Computed values

| Crystal | Symmetry | Case | Theory | Remark | Surface formation energy [J/m²] |
|---|---|---|---|---|---|
| OsPt4 | R-3m | (10-11) surface, 4.8 Å film | MACE-MPA-0 (machine-learned potential) | - | 1.9 |
| TlInSe2 | I4/mcm | (101) surface, 5.1 Å film | PBEsol | doubtful: it includes the strain energy of another functional's geometry | 0.3 |
| perovskite CaRuO3(100) surface | - | film thickness 8.3 Å | SevenNet-0 (machine-learned potential) | - | 1.0 |
| monoclinic Ga2O3(100) surface | - | film thickness 6.1 Å | PBE+D3 | doubtful: it includes the strain energy of another functional's geometry | 0.8 |
| Cu2GaBS4(100) surface | I-4 | film thickness 5.1 Å | PBE+D3(BJ) | doubtful: it includes the strain energy of another functional's geometry | 1.1 |
| B27 TiSi(001) surface | - | film thickness 9.9 Å | SevenNet-l3i5 (machine-learned potential) | - | 2.4 |
| TiSe | Pnma | (001) surface, 6.3 Å film | PBE | - | 0.8 |
| Ta2VW3 | Cmmm | (010) surface, 9.0 Å film | PET-MAD-S 1.6 (machine-learned potential) | - | 3.0 |
| Ru2PtNi(110) surface | P4mm | film thickness 7.6 Å | r2SCAN | doubtful: it includes the strain energy of another functional's geometry | 2.7 |
| CoWP(010) surface | Pnma | film thickness 5.6 Å | PBEsol | doubtful: it includes the strain energy of another functional's geometry | 2.8 |
| LiGdSe2(11-20) surface | R-3m | film thickness 8.1 Å | PET-OMat-S+D3(BJ) (machine-learned potential) | - | 1.0 |
| ordered Hf0.5Ti0.5Ge(010) surface | Amm2 | film thickness 5.7 Å | PBEsol | - | 1.8 |